Calculated properties

Task: estimate the r²SCAN result for PbBa4O5 (space group I4) ((001)-plane biaxial strain: +3%, cell clamped out of plane).
Answer: lowest optical phonon at the zone centre (negative if imaginary) -95.47 cm⁻¹, mean electronic relative permittivity 4.433, long-wavelength refractive index (mean over directions) 2.106 and birefringence (extraordinary less ordinary index) -0.055